{"formula": "In4AlAsSb4", "sg": "P1", "xc": "r2SCAN meta-GGA", "lattice constant a [Å]": 4.514, "lattice constant b [Å]": 6.373, "lattice constant c [Å]": 11.93}
{"formula": "TaNi6Ga", "sg": "P-6m2", "xc": "r2SCAN+rVV10", "density of states within about 0.4 eV of the Fermi level [states/eV per atom]": 0.584}